{"formula": "MgSc6HfO12", "sg": "C2", "xc": "SevenNet-l3i5 (machine-learned potential)", "ΔH_f [eV/atom]": -3.28}
{"formula": "Ga2AlAs3", "sg": "P-4m2", "case": "P-4m2 order with 22% unlike pairs", "xc": "DFT (PBEsol)", "ΔH_f [eV/atom]": -0.35}
{"formula": "TaHf2VC2", "sg": "Cm", "xc": "DFT (PBE)", "ΔH_f [eV/atom]": -0.54}
{"formula": "ScIn4AlN6", "sg": "Cm", "xc": "PET-MAD-S 1.6 (machine-learned potential)", "ΔH_f [eV/atom]": -0.63}